Calculated properties

compound; symmetry; system; theory; remark; result
Ru; P63/mmc; titanium on a ruthenium site at a coherent twin boundary (CTB) on (10-12); RPBE on r²SCAN geometries; not checked against measurements; "E_seg at the tighter in-plane site of the fault, negative for binding -0.154 eV; segregation energy at the lowest-energy site near the fault (negative = bound) -0.376 eV"
SiC; P63mc; Ge on Si's site at the quadruple Shockley stacking fault (4,4) on (0001), 4H polytype, Zhdanov numbers counted towards the Si face, charge 0; PBEsol on rescaled r²SCAN geometries (VASP); not checked against measurements; segregation energy at the site closest to the fault plane (relative to the bulk hexagonal site, negative if bound) -0.001 eV